We ran PET-OMat-S (machine-learned potential) on ordered AlP₀.₅As₀.₅ [#160] and found that its lowest zone-center optical phonon frequency (negative if imaginary) is 86.50 cm⁻¹. We ran DFT (PBE) on N2 Si1 Zn1 [#156] (+3% biaxial strain in the (11-20) plane, other dimensions held) and found that its lowest zone-center optical phonon frequency (negative if imaginary) is 164.6 cm⁻¹. We ran r2SCAN meta-GGA on Ge1 Mg1 N2 [#156] (+3% uniaxial strain along [0001], other dimensions held) and found that its lowest zone-center optical phonon frequency (negative if imaginary) is 164.8 cm⁻¹. We ran MACE-MPA-0 (machine-learned potential) on Cr1 O6 W1 [#123] and found that its lowest zone-center optical phonon frequency (negative if imaginary) is -412.2 cm⁻¹. When Cu1 Ga1 S2 [#123] (+1% uniaxial strain along [001]) is calculated with CHGNet 0.3.0 (machine-learned potential), the lowest zone-center optical phonon frequency (negative if imaginary) is -167.6 cm⁻¹. We ran DFT (PBE) on CO2 [P3221] and found that its lowest zone-center optical phonon frequency (negative if imaginary) is 192.8 cm⁻¹. When Si [Ia-3] (at 1.5 GPa) is calculated with SCC-DFTB (tight binding), the lowest zone-center optical phonon frequency (negative if imaginary) is 168.8 cm⁻¹. We ran GFN1-xTB (tight binding) on ordered Sn₀.₃₇₅Si₀.₆₂₅ [#156] and found that its lowest zone-center optical phonon frequency (negative if imaginary) is 22.49 cm⁻¹. When lithium niobite (LiNbO₂) (+0.5% biaxial strain in the (0001) plane) is calculated with MACE-MPA-0 (machine-learned potential), the lowest zone-center optical phonon frequency (negative if imaginary) is 62.21 cm⁻¹. We ran DFT (PBEsol) on ordered ZnSe₀.₅Te₀.₅ [#156] and found that its lowest zone-center optical phonon frequency (negative if imaginary) is 37.28 cm⁻¹. When ordered CdS₀.₅Se₀.₅ [#115] (-2% uniaxial strain along [100]) is calculated with Stillinger-Weber (force field), the lowest zone-center optical phonon frequency (negative if imaginary) is 117.4 cm⁻¹. When L21 NbFe₂Al is calculated with DFT (PBEsol), the lowest zone-center optical phonon frequency (negative if imaginary) is 234.6 cm⁻¹. When Al2 As5 B3 [#160] is calculated with MACE-MPA-0 (machine-learned potential), the lowest zone-center optical phonon frequency (negative if imaginary) is 44.14 cm⁻¹. When Si4 Ta1 V1 Zr2 [#47] is calculated with PET-OMAD-S (machine-learned potential), the lowest zone-center optical phonon frequency (negative if imaginary) is -88.99 cm⁻¹. When GaAl2P3 [P3m1] (on the lattice of GaAl2As3) is calculated with DFT (PBEsol), the lowest zone-center optical phonon frequency (negative if imaginary) is 88.32 cm⁻¹, the average ε∞ is 9.712 and the static refractive index n(0) averaged over directions is 3.116. When LiInTe2 [P3m1] is calculated with DFT (PBEsol), the lowest zone-center optical phonon frequency (negative if imaginary) is 34.14 cm⁻¹.